Calculated properties

When Hf_Na in Na5Hf2F13 in No. 12 (2a position (0, 0, 0), optimal growth conditions for forming this defect) is calculated with r²SCAN with HSE06 band edges, the formation energy (charge +3, Fermi level at VBM) is -16.63 eV, the formation energy (charge +2, Fermi level at VBM) is -10.84 eV, the formation energy (charge +1, Fermi level at VBM) is -4.27 eV, the formation energy (charge 0, Fermi level at VBM) is 2.86 eV, the formation energy (charge -1, Fermi level at VBM) is 10.82 eV and the formation energy (charge -2, Fermi level at VBM) is 19.80 eV. We ran r2SCAN on the (100) surface of HP2-SiS2 in P21/c (ending in 2 S over Si) and found that its theoretical band gap at the surface is 2.75 eV. When IrSbP in No. 14 is calculated with r²SCAN with HSE06 band edges, the Fermi-level limit for hole doping measured upward from the top of the valence band is -0.90 eV and the n-type doping limit below the CBM is -0.41 eV. We ran HSE06 on Al on In's site next to Zn on In's site in bixbyite In2O3 in Ia-3 (remark: shallow levels aren't counted) and found that its q_min (most negative stable charge) is -1 e. When a neutral Y vacancy in YRhGe2 in Immm (site 4i at 0 0 0.21, Y-rich) is calculated with r2SCAN, the formation energy is 4.1 eV. When a (112)-oriented surface of Ca2AuGa7 in No. 99 (terminated by AuGa over Ca2Ga4) is calculated with r2SCAN, the WF is 4.0 eV. When a (001)-oriented surface of DyOs2Si2 in No. 139 (terminated by a half-occupied layer of Dy over Si) is calculated with r2SCAN, the shift of the outer Dy atoms toward the vacuum, relative to the slab midplane is -0.45 Å. We ran r²SCAN with HSE06 band edges on P_Si in Cu2ZnSiTe2S2 in No. 5 (at the chemical potential limit most favorable to the defect) and found that its formation energy (charge +1, Fermi level at VBM) is 1.29 eV, its formation energy (charge 0, Fermi level at VBM) is 2.18 eV, its formation energy (charge -1, Fermi level at VBM) is 3.31 eV, its formation energy (charge -2, Fermi level at VBM) is 5.30 eV and its formation energy (charge -3, Fermi level at VBM) is 7.50 eV. We ran r²SCAN with HSE06 band edges on La_Sr in SrSnS3 in No. 62 (at the chemical potential limit most favorable to the defect) and found that its formation energy ΔE_f with the Fermi level at the center of the bandgap is -0.26 eV. We ran r²SCAN+rVV10 with HSE06 band edges on W_Mo in ordered W0.5Mo0.5S2 in No. 164 (at the chemical potential limit most favorable to the defect) and found that its formation energy (charge 0, Fermi level at VBM) is 0.03 eV. When a chemically disordered alloy of Ba3Bi0.5Sb0.5N in No. 194 is calculated with r²SCAN+rVV10, the enthalpy of mixing is 0.5 meV atom⁻¹, the alloy interaction parameter is 0.009 eV per shared site, the theoretical density is 5.96 g/cc and the excess volume relative to Vegard's law is -0.2 %. We ran r²SCAN with HSE06 band edges on As_W in NaW2O5(AsO4) in No. 19 (Wyck. 4a, frac. coords. 0.11 0.11 0.65) (remark: further charges may be stable) and found that its transition level (2+/0) above E_v is 1.12 eV, its transition level (2+/0) below E_c is 2.10 eV, its acceptor level (0/−) above E_v is 1.72 eV and its acceptor level (0/−) below E_c is 1.50 eV. When a (103)-oriented surface of Ca2YW2O8(AsO4) in No. 88 (terminated by Ca2YO2 over O) is calculated with r2SCAN, the specific surface energy is 0.9 J/m^2. When a (10-2)-oriented surface of CuV3O8 in No. 2 (terminated by O over O, from the bulk band edges) is calculated with r2SCAN, the EA is 6.4 eV. We ran r2SCAN on a (001)-oriented surface of CaAuZnSi2 in No. 119 (terminated by a half-occupied layer of AuZn over Si) and found that its tensile surface stress τ averaged over in-plane directions is -0.5 N/m. We ran r2SCAN on a (001)-oriented surface of Si2BAs in No. 122 (terminated by a half-occupied layer of BAs over 2 Si, from the bulk band edges) and found that its ionization potential (IP) is 5.1 eV. We ran HSE06 on Sb_Se in RbBSe3 in No. 14 (atomic position 4e: 0.44, 0.68, 0.68) and found that its donor level (+/0) above E_v is 0.70 eV, its donor level (+/0) below E_c is 1.80 eV, its acceptor level (0/−) above E_v is 0.93 eV and its acceptor level (0/−) below E_c is 1.57 eV. We ran r²SCAN with HSE06 band edges on Li_i in moissanite-6H (silicon carbide) (at the chemical potential limit most favorable to the defect) and found that its formation energy ΔE_f with the Fermi level at the center of the bandgap is 1.29 eV. We ran r²SCAN+rVV10 on a (10-11)-oriented surface of BaCa2Se3 in No. 164 (terminated by a half-occupied layer of Ba over Se) and found that its tensile surface stress τ averaged over in-plane directions is 0.6 N/m. We ran r2SCAN on the (010) surface of BiCd2O2(AsO4) in Cmc21 (ending in 2 O over OAs, from the bulk band edges) and found that its ionization potential (IP) is 7.2 eV. We ran HSE06 on v_Zn in ordered Hg0.75Zn0.25S in No. 215 and found that its transition level (4+/2+) above E_v is 0.53 eV, its transition level (4+/2+) below E_c is 0.52 eV, its transition level (0/2−) above E_v is 0.71 eV and its transition level (0/2−) below E_c is 0.33 eV. We ran r²SCAN+rVV10 with HSE06 band edges on C on Sb's site in InAlSb2 in R3m (site 3a at 0 0 0.62, in the growth that favours it most) and found that its formation energy (charge 0, Fermi level at VBM) is 2.52 eV and its formation energy (charge -1, Fermi level at VBM) is 2.54 eV. When a (100)-oriented surface of KSrPS4 in No. 62 (terminated by K over S) is calculated with r²SCAN+rVV10, the shift of the outer K atoms toward the vacuum, relative to the slab midplane is -0.27 Å. When a (10-11)-oriented surface of Ru2Pt3 in No. 166 (terminated by a half-occupied layer of Pt over Ru, Pt and Pt) is calculated with r2SCAN, the shift of the outer Pt atoms toward the vacuum, relative to the slab midplane is -0.19 Å. We ran r2SCAN on v_Mn⁰ in FeB-type manganese monoboride (in the manganese-rich limit) and found that its formation energy before relaxation is 3.10 eV and its change in total magnetization is -2.8 μB. We ran r2SCAN on a (100)-oriented surface of sodium disulfate in No. 2 (terminated by O over NaO) and found that its energy of occupied surface states above the valence band maximum is 0.32 eV and its tensile surface stress τ averaged over in-plane directions is 0.3 N/m. When Cr on Ge's site in CaGeO3 in I41/a (site 4a at 0 0.25 0.12) is calculated with r²SCAN with HSE06 band edges (remark: further charges may be stable), the double donor level (2+/+) above E_v is 1.81 eV, the double donor level (2+/+) below E_c is 2.76 eV, the donor level (+/0) above E_v is 2.93 eV and the donor level (+/0) below E_c is 1.65 eV. We ran r²SCAN with HSE06 band edges on interstitial H in Na3Ag3W2O6F6 in R-3 (in equilibrium with the phases into which the crystal would decompose) and found that its formation energy ΔE_f with the Fermi level at the center of the bandgap is 1.45 eV. We ran r²SCAN+rVV10 with HSE06 band edges on V on Sn's site in Ag2CdSnSe3S in Cm and found that its donor level (+/0) above E_v is 0.27 eV and its donor level (+/0) below E_c is 0.55 eV. We ran r2SCAN on a (001)-oriented surface of Gd2WO6 in No. 19 (terminated by O over O, O and W) and found that its shift of the outer O atoms toward the vacuum, relative to the slab midplane is 0.44 Å. When a (001)-oriented surface of GdAu2Si2 in No. 139 (terminated by 2 Au over Si and, on the other side, terminated by Si over Gd) is calculated with r2SCAN, the surface energy averaged over both terminations is 1.35 J/m^2 and the mean tensile surface stress averaged over in-plane directions is 1.4 N/m. When H_i in calcium fluoride in No. 62 (at the chemical potential limit most favorable to the defect) is calculated with r²SCAN with HSE06 band edges, the formation energy ΔE_f with the Fermi level at the center of the bandgap is 1.97 eV.